DFT results

Q: What does DFT (r2SCAN) give for H solute at the fcc Cu Σ3 (111)[11̄0] STGB (coherent twin) (at interstitial sites, 6.02 atoms nm⁻² of solute) (remark: the solute's site lies off the boundary plane)?
A: The shortest H-Cu distance is 1.83 Å, the Bader charge of the H solute is -0.28 e and the expansion normal to the boundary, relative to the clean one is 0.08 Å.